DFT results

At the SevenNet-l3i5+D3(BJ) (machine-learned potential) level, M-O₄TaY [C2/c, #15] shows an energy relative to the P-4m2 structure of -223.7 meV/atom.